tetragonal CNTi2 in I4_1/amd, chlorine interstitial (Cl_i), another low site, Cl takes a site of N and pushes that atom out, Cl next to 6 Ti and 7 C and 4 N, one N atom moved from its own site to a site of C, host C displaced off the lattice sites, 0.03 Å from the nearest ideal N site
functional: r²SCAN
shortest chlorine-titanium distance: 2.37 Å
shortest chlorine-carbon distance: 2.61 Å
shortest chlorine-nitrogen distance: 3.01 Å
d(Cl–nearest vacant C site): 3.0 Å